Simulation summary

According to DFT (r2SCAN), the (001) surface of LiAlSe2 (Pna21) (remark: perhaps lowered by a distortion) has a surface energy of 0.57 J/m².